{"formula": "FeAl2O4 (ferrous aluminate)", "sg": "I41/amd, no. 141", "case": "(0 0 1) slab, outermost layer a half-occupied layer of Fe, subsurface 2 O", "xc": "r²SCAN+U", "empty surface states below conduction bottom [eV]": 0.89, "tensile surface stress averaged over directions [N/m]": 2.5}
{"formula": "MgCr2O4 (magnesium chromite)", "sg": "Cmcm, no. 63", "case": "(1 3 0) slab, outermost layer O, subsurface Mg", "xc": "r²SCAN+U", "empty surface states below conduction bottom [eV]": 0.98, "tensile surface stress averaged over directions [N/m]": 2.6}
{"formula": "(1 1 0)-oriented Li2Cu2TeO6 surface", "sg": "C2/m, no. 12", "case": "outermost layer O, subsurface Cu", "xc": "r²SCAN", "empty surface states below conduction bottom [eV]": 0.40, "tensile surface stress averaged over directions [N/m]": -0.3}
{"formula": "(1 0 0)-oriented Ba3MgGeN4 surface", "sg": "Pnna, no. 52", "case": "outermost layer 2 Ba, subsurface 2 N and 2 N", "xc": "r²SCAN", "remark": "The ionisation energy lies outside the usual range, so it may be wrong", "empty surface states below conduction bottom [eV]": 1.59, "tensile surface stress averaged over directions [N/m]": 0.9}
{"formula": "GaAlSe3", "sg": "Cc", "case": "(010) surface, ending in AlSe2 over Ga2Se2", "xc": "r²SCAN+rVV10", "empty surface states below conduction bottom [eV]": 0.13, "tensile surface stress averaged over directions [N/m]": -0.1}
{"formula": "(1 1 0)-oriented β-manganese(II) tetraborate surface", "case": "outermost layer B, subsurface O", "xc": "r²SCAN+U", "empty surface states below conduction bottom [eV]": 1.22, "tensile surface stress averaged over directions [N/m]": 2.0}
{"formula": "(01-11)-oriented CaZn2N2 surface", "sg": "P-3m1, no. 164", "case": "outermost layer N, subsurface CaZn2", "xc": "r²SCAN", "empty surface states below conduction bottom [eV]": 0.49, "tensile surface stress averaged over directions [N/m]": 0.8}
{"formula": "(2 1 -1)-oriented Na2CuV2O4F6·2H2O surface", "sg": "P21/c, no. 14", "case": "outermost layer O2F2, subsurface OFH", "xc": "r²SCAN", "empty surface states below conduction bottom [eV]": 0.33, "tensile surface stress averaged over directions [N/m]": 1.0}